Computed values

- bare TiN(100) slab, bis(cyclopentadienyl)dihydridomolybdenum adsorbed on a full inhibitor layer of butanethiol (bound by BuSH → C4H9S* + ½ H2; 5.6 per nm²), less one molecule per cell,, 1.78 nm² cell: optB88-vdW//r2SCAN+rVV10 (remark: not checked against measurements; the reference layer relaxed to a lower form) molecular adsorption energy (negative if bound) -0.67 eV
- niobium nitride (Nb4N3) (space group I4/mmm, No. 139), Co_{N}, the lowest of the inequivalent sites, rich limits set by the pure elements or spontaneous vacancies, ignoring other compounds: optB86b-vdW on r2SCAN geometries (remark: not checked against measurements) solution energy (Nb-rich, Co from bulk Co) 2.44 eV, solution energy (N-rich, Co from bulk Co) 5.12 eV
- aqueous reaction with reactants CH3C(O)OOH and SiHF(GeH3)2 and products CH3COOH and SiF(OH)(GeH3)2, undissociated molecules at 1 mol/L in pure water, no explicit solvent: DLPNO-CCSD(T)/CBS//B3LYP-D4 plus ωB97M-V/SMD solvation (remark: checked against only a few measurements) Gibbs energy of reaction at 25 °C -445.8 kJ/mol
- gas-phase reaction Te(SiH3)Cl → TeCl + SiH3: a collision-limit estimate on r2SCAN-D4//PBE0-D3(BJ) (remark: not checked against measurements; spin-orbit coupling is treated only roughly) log10 of an upper bound on the high-pressure rate constant in s⁻¹ (200 °C) -8.5, log10 of an upper bound on the high-pressure rate constant in s⁻¹ (300 °C) -4.0, log10 of an upper bound on the high-pressure rate constant in s⁻¹ (400 °C) -0.9